DFT results

Crystal; Symmetry; System; Method; Remark; Result
sapphire (alumina); -; complex formed by nitrogen replacing oxygen and an interstitial hydrogen atom, charge -1, spin 1/2, about C1 symmetry, nucleus: O with 4 Al at 1.85 to 1.94 Å and 1 H at 2.03 Å, 2.03 Å from the atom with the most spin; PBEsol on HSE06 geometries; this charge is never the stable one; "¹⁷O A_iso -39.0 MHz; ¹⁷O anisotropic hfi parameter (A∥ − a)/2 -9.32 MHz; eQV_zz/h at the ¹⁷O nucleus 2.00 MHz; net unpaired spin inside the atomic Voronoi polyhedron 0.054 electrons"
oxygen vacancy with incorporated hydrogen near the interface between amorphous HfO2 and the amorphous InGaZn4O7 beneath it; -; 0.6 Å into the a-InGaZn4O7 from interface 1; hybrid DFT (HSE06); "one site in one model; the passivant doesn't stay bonded at the defect; its depth differs with its charge"; "total spin magnetization in charge state +3 0.00 μ_B; shortest bond distance from the H atom, to a neighbouring O, charge state +3 0.973 Å; IAO partial charge on H (charge state +3) 0.38 e"
anatase TiO2; I41/amd; interstitial Ru, with the pure elements as reservoirs; rev-vdW-DF2 with HSE06 band edges; "a lower state may be missing; an unsure finite-size correction; the guest may have taken a host atom's site; not checked against measurements"; "energy of defect formation with the Fermi level at the gap centre -0.36 eV; favored charge state for the Fermi level at the gap center 4 e"
amorphous InGaZnO4; -; "O atom (bonded to 3 Ga; 3.94 Å from the defect) at an O vacancy (charge 0; the missing O was bonded to 2 Ga and 1 Zn; nearest metals Ga at 1.1 Å, Zn at 2.1 Å, Ga at 2.8 Å, Ga at 3.0 Å and Ga at 3.2 Å)"; DFT (r2SCAN); "not checked against measurements; a learned potential made the glass; with the core hole its sign may differ"; "initial-state contribution to the O 1s binding energy shift from the average over O atoms in the defect-free film 0.50 eV; change in the atom's initial-state O 1s binding energy on introducing the defect -0.02 eV"
amorphous Si3N4 with 4.3 NH2 and 4.3 NH per nm²; -; "reaction C4H7O2* + H2 → nPrCOOH + H* at a full inhibitor layer of butanoic acid (bound by nPrCOOH + NH2* → C4H7O2* + NH3; 4.3 per nm²), 1.16 nm² cell, gas at 10 Pa"; transition-state theory on ωB97M-V//r2SCAN+rVV10; "r2SCAN+rVV10 missed its lab check on layers' densities and losses; its edge-sharing tetrahedra may be unusually reactive; one patch of a glass that a learned potential made; the slab has a lower form"; "Arrhenius Ea of the reaction from the adsorbed state at 250 °C 2.11 eV; log10 of the rate constant from the adsorbed state in s⁻¹ at 250 °C -10.5; lg(k_rev/s⁻¹), T = 250 °C -1.7; Ea for desorption of the gaseous product (Arrhenius, 250 °C) 0.75 eV; log10 of the desorption rate constant of the gaseous product in s⁻¹ at 250 °C 10.4; log10 of the reaction probability at 250 °C -23.2"
tetragonal (P42/nmc) HfO2 with Gd on 6.25% of the cation sites and Ta on 6.25% of the cation sites; -; stress-free, one quasi-random Hf28Gd2Ta2O64 cell; r2SCAN+rVV10; "not checked against measurements; the tetragonal cell is distorted, and is tetragonal only on average"; "pseudocubic short-axis length 5.076 Å; bpc (apc ≤ bpc ≤ cpc) 5.077 Å; largest of the three pseudocubic cell lengths 5.194 Å"
polar orthorhombic (Pca21) ZrO2; -; (011) growth plane, 0% biaxial strain; DFT (PBEsol); not checked against measurements; "a-axis length 5.257 Å; b lattice parameter 5.050 Å; lattice constant c 5.070 Å"
an isolated pair of neutral Si and Br atoms; -; lowest electronic state found, head-on collision, by centre-of-mass energy; scalar-relativistic LDA; not checked against measurements; "distance of closest approach at 1 eV 1.643 Å; distance of closest approach at 3 eV 1.584 Å; distance of closest approach at 10 eV 1.451 Å; distance of closest approach at 30 eV 1.255 Å; distance of closest approach at 100 eV 0.973 Å; distance of closest approach at 300 eV 0.719 Å"
dimolybdenum nitride (Mo2N); I4_1/amd, #141; randomly distributed substitutional O on N sites, concentration 19% on the nitrogen sublattice, 6.2 per 100 sites overall; LDA on PBEsol geometries; "the perfect host distorts too; even the perfect host changes shape in PBEsol, so it may not keep this structure"; Fermi-level DOS per atom 0.68 states/(eV atom)
an isolated pair of neutral He and Sc atoms; -; lowest electronic state found, relative to the separate atoms; scalar-relativistic LDA; not checked against measurements; "energy relative to the separated atoms at R = 0.25 Å 697.4 eV; energy relative to the separated atoms at R = 0.3 Å 477.3 eV; energy relative to the separated atoms at R = 0.35 Å 334.1 eV; energy relative to the separated atoms at R = 0.4 Å 238.7 eV; energy relative to the separated atoms at R = 0.45 Å 174.3 eV; energy relative to the separated atoms at R = 0.5 Å 130.1 eV"
gas-phase dissociation Ta(NtBu)(NH2)2 → Ta(NH2)2 + NtBu; -; -; ωB97M-V//ωB97X-D3(BJ); not checked against measurements; ΔE_diss(0 K) 5.88 eV
otherwise H-covered Ge(001)-2×1, strained by −1.5% in its plane; -; reaction Cl* + H* → HCl(g) (recombinative desorption) with one atom from each of two neighbouring top atoms that aren't dimerised (GeH-Cl and GeH-H), 2.48 nm² cell; HSE06-D3(BJ)//r2SCAN+rVV10; "r2SCAN+rVV10 missed its lab check on barriers; a lower path may exist"; "E_act 2.00 eV; reverse barrier from the adsorbed products 1.63 eV"
tantalum trialuminide (TaAl3); I4/mmm, #139; D022 structure, in shear on (010) along [100], other stresses relaxed; DFT (r2SCAN); this method missed its lab check; "theoretical strength in shear τth (first local maximum of the Cauchy stress) 25.0 GPa; ratio of ideal shear strength to shear modulus 0.168"
Ga vacancy near the interface of Al2O3 on GaN(0001); -; GaN side of interface 1, the Ga-face (0001) of GaN facing Al2O3, 3.4 Å in, 4 N neighbours; DFT (r2SCAN); "one site in one model; one charge is only metastable; the defect moves or rebonds away from this site; includes a wider rearrangement of the stack; not converged with the cell's size; the same calculation in HSE06 missed its lab check"; "Et − Ev (+4/+3), GaN -0.12 eV; Et − Ev (+2/+1), GaN 2.46 eV"
the reactant complex of the gas-phase reaction HfCpCl3 + Si(OH)(OSiH3)3 → HfCp(OH)Cl2 + SiCl(OSiH3)3; -; "singlet; second reactant: a molecular model of a lone silanol; surface modeled: silica"; r2SCAN-D4//ωB97X-D3(BJ); not checked against measurements; enthalpy relative to the separated reactants at 298 K -54.2 kJ/mol
YRhSi; Pnma, #62; r2SCAN-optimized geometry with lattice parameters b < a < c; hybrid DFT (HSE06); -; vF (Fermi-surface average) 4.49 ×10⁵ m/s
reaction BH2I(g) + e⁻ → BHI⁺(g) + H(g) + 2e⁻; -; -; CCSD(T)//ωB97X-D3(BJ); not checked against measurements; thermochemical threshold at 0 K 11.64 eV
reaction Al(C2H5)(Cp)* → Al(Cp)* + C2H5* on Al-terminated θ-CuAl2(001); -; -; optB88-vdW//rev-vdW-DF2; "the same calculation in rev-vdW-DF2 missed its lab check; a bond is so stretched that an adsorbate may be little more than its pieces; the path may not begin at the reactant's pose"; ETS − EIS, with the adsorbed reactant as initial state 0.41 eV
rutile TiO2 supercell (8 formula units) containing 2 oxygen vacancies and 4 Al substituting for Ti; -; most stable of the configurations considered, sp. gr. P1, a ≤ b (ideal rutile axes), single domain at 0 K, cell fixed at its stress-free shape and volume; DFT (LDA); "the same calculation in r2SCAN+rVV10 missed its lab check; the rutile cell is probably only metastable; undoped rutile TiO2 comes out much too soft"; "min. principal dielectric constant (static) 17.9; principal static dielectric constant ε2 (ε1 ≤ ε2 ≤ ε3) 20.8; largest eigenvalue of the static dielectric tensor 31.7"
Si0.5Ge0.5(100)-(2×1) surface, each dimer atom capped by one H; -; etch step (*Ge)2(*SiH)GeH + HF(g) + H2O(g) → (*Ge)2(*SiH)GeF + H2(g) + H2O(g) (HF replacing H, with H2O as the proton's relay), lateral cell area of 1.22 nm²; rev-vdW-DF2//r2SCAN+rVV10; "not checked against measurements; one random arrangement of the alloy"; "joint adsorption energy of both molecules prior to reaction, with negative values for bound states -0.67 eV; overall reaction energy, separated reactants to separated products -0.40 eV; energy of reaction from the isolated reactants to the adsorbed products, without desorption -0.85 eV; co-desorption energy of the two gaseous products 0.45 eV"
a-InGaZnO (In:Ga:Zn = 10:1:1); -; "Ga atom (bonded to 4 O; 3.20 Å from the defect) at interstitial H (charge +1; as a hydroxyl; nearest metals In at 2.6 Å, In at 2.6 Å, In at 3.0 Å, In at 3.1 Å and In at 3.2 Å)"; DFT (r2SCAN); "such values missed their lab check; a learned potential made the glass; includes a lasting rearrangement of the glass; the sign means little, as η is near 1"; "⁷¹Ga NMR quadrupolar coupling parameter C_Q -15.2 MHz; asymmetry parameter of the nuclear quadrupole interaction 0.94"
an adlayer of Al(CH3) on Ru(10-11); -; 0.93 nm² cell; r2SCAN+rVV10//rev-vdW-DF2; "not checked against measurements; at best metastable in rev-vdW-DF2; a forced packing, past saturation"; "mean energy of formation per adsorbate from Al(s), CH4(g) and H2(g) at 11.9 per nm² -0.77 eV; mean energy of formation per adsorbate from Al(s), CH4(g) and H2(g) at 13.0 per nm² -0.49 eV"
Ru substitution for Co at the Σ11 (113)[1-10] symmetric tilt GB in fluorite CoSi2; -; on a Co site at a distance of 3.6 Å from the grain boundary plane, 1 solute atom per 0.94 nm² of boundary; DFT (r2SCAN); not checked against measurements; energy change on moving the solute from a substitutional site in bulk CoSi2 to the segregation site -0.26 eV
a-InGaZnO (In:Ga:Zn = 1:2:1); -; "In atom (neighbours O at 2.05, 2.09, 2.17, 2.17 and 2.28 Å; nearest metal In at 2.92 Å; 2.22 Å from the defect) at an O vacancy (charge +1; the missing O was bonded to 3 In; nearest metals In at 2.0 Å, In at 2.2 Å, In at 2.8 Å, Ga at 3.3 Å and Ga at 3.9 Å)"; LAK on r2SCAN geometries; "a learned potential made the glass; this form is never the stable one in HSE06"; "s-orbital spin population in the atom's PAW sphere 0.035 electrons; on-site p spin magnetisation within the PAW radius 0.042 electrons; on-site d spin population (PAW sphere) 0.011 electrons"